Simulation summary

crystal; symmetry; case; theory; remark; result
monoclinic Ba₂InTe₄; No. 11; -; PBEsol; without LO-TO splitting; top optical phonon 189 cm-1
Zn6S2SeTe3; Cm; neutral Se-on-Te antisite (site 2 of 3), 36-atom cell, from the pure elements; r2SCAN+D4; -; defect formation energy -0.62 eV
rhombohedral MgCN₂; No. 166; (101̄0) surface plane, slab thickness = 7.5 Å; HSE06; -; electron affinity 3.55 eV
cubic YAg₂Al; No. 225; (110) surface plane, slab thickness = 9.5 Å; HSE06; -; density of states within about 0.2 eV of the Fermi level 0.445 states/eV per atom
gamma′-GaSe; -; 2D sheet, N = 2 layers; r2SCAN+D3(BJ); -; "mean distance to the nearest neighbour 2.442 Å; height between the outermost atoms 12.74 Å; mean spacing of the layers 8.007 Å"
monoclinic Co₃Ni₈; No. 12; -; PBEsol; -; "density of states within about 0.4 eV of the Fermi level 1.267 states/eV per atom; spin polarisation near the Fermi level -67.70 %; shear modulus (Hill average) 117.2 GPa; Young's modulus (Hill average) 301.3 GPa; largest spin moment on one atom 1.727 μB; Poisson's ratio (Hill average) 0.285"
rhombohedral Rb₂Sn₂O₃; No. 166; neutral missing oxygen atom (v_O), cell size N_atoms = 28; r2SCAN; -; "mean outward shift of the defect site's first shell of neighbours -0.225 Å; largest shift of a host atom 0.225 Å"
orthorhombic Ti₄Mn₃Ir; No. 47; -; PBEsol; -; net moment 0.12 μB/atom